## CrGa3 in I4/mmm
PET-OMat-S (machine-learned potential) results
remark: not the ground state
bulk modulus: 76 GPa

## tetragonal Nb7Si in I4/mmm
MACE-MPA-0 (machine-learned potential) results
bulk modulus: 191 GPa

## tetragonal Rb3MnCl5 in I4/mcm
HSE06 results
bulk modulus: 12 GPa

## orthorhombic FePt2Mn in Pmmm
PET-OMat-S (machine-learned potential) results
remark: not the ground state
bulk modulus: 173 GPa

## trigonal InAlPAs in P3m1, on the lattice of InAlPSb
r2SCAN results
bulk modulus: 40 GPa

## tetragonal Mg3SeTe2 in I-4m2
LDA results
bulk modulus: 44 GPa

## Re2SSe3 in P3m1
rev-vdW-DF2 results
remark: doubtful: it relaxed to a cell whose proportions differ from the given one's by over 8%
bulk modulus: 44 GPa

## RbKNaSb in P-6m2
PET-MAD-S 1.6+D3(BJ) (machine-learned potential) results
bulk modulus: 14 GPa

## hexagonal Pd5Pt in P-62m
EAM (force field) results
bulk modulus: 192 GPa

## tetragonal Ca2Ir4ZnSn3 in P-4m2
PBEsol results
bulk modulus: 121 GPa

## hexagonal Mn4AgC2As in P-6m2
r2SCAN results
bulk modulus: 123 GPa

## HgMn3S2Te2 in R3m
MACE-MPA-0 (machine-learned potential) results
bulk modulus: 35 GPa